Calculations on Mo3Ru/a-HfSiO4 with r2SCAN with HSE06 band edges (remark: a learned potential made the glass; doubtful) yield a p-type Schottky barrier of 4.588 eV. With r2SCAN with HSE06 band edges, we obtain for Ni3Zn/a-ZrO2 (remark: a learned potential made the glass; doubtful) a p-type Schottky barrier of 3.61 eV. Calculations on crystalline NiPt/a-HfO2, with 4.5 O/nm² at the interface with r2SCAN with HSE06 band edges (remark: a learned potential made the glass; doubtful) yield a p-type Schottky barrier of 2.257 eV. Calculations on largely disordered Mg3Pt on amorphous Al2O3 with 2 O/nm² between them with r2SCAN with HSE06 band edges (remark: a learned potential made the glass; doubtful) yield a p-type Schottky barrier of 4.864 eV. With r2SCAN with hybrid band edges, we obtain for a-Ga0.9Nb0.1O1.6/GaN (remark: a learned potential made the glass) a valence band offset ΔEv (positive if lower in Ga0.9Nb0.1O1.6) of 1.406 eV. With r2SCAN with HSE06 band edges, we obtain for crystalline Ta3W on amorphous Al2O3 with 7 O/nm² between them (remark: a learned potential made the glass; doubtful) a p-type Schottky barrier of 4.074 eV. With r2SCAN with HSE06 band edges, we obtain for largely disordered Ir3Lu/a-ZrO2 (remark: a learned potential made the glass; doubtful) a p-type Schottky barrier of 3.444 eV. Calculations on crystalline HfTiN2/a-Al2O3, with 4.5 O/nm² at the interface with r2SCAN with HSE06 band edges (remark: a learned potential made the glass; doubtful) yield a p-type Schottky barrier of 3.743 eV.